First-principles data

h-magnesium oxide [P6_3/mmc, No. 194], (0001) surface plane, film thickness 10.6 Å; HSE06; computed E_g 4.80 eV [measured: bulk MgO (rocksalt, Fm-3m): band gap 7.5 eV (direct)]
thenardite (sodium sulfate) [Fddd, No. 70], (001) surface plane, film thickness 9.3 Å; PBEsol; electron affinity (EA) 2.14 eV
orthorhombic copper indium diselenide [Pmn2_1, No. 31], (100) surface plane, film thickness 8.3 Å; PBE; ⟨d_NN⟩ 2.456 angstrom; film thickness (nucleus to nucleus) 6.779 angstrom; minimum atomic pair distance r_min 2.370 angstrom
cubic In3BN4 [P-43m, No. 215]; r2SCAN+D3(BJ) (remark: doubtful: it includes the strain energy of another functional's geometry); energy relative to the composition-weighted average of BN and InN in their F-43m forms 323.1 meV atom⁻¹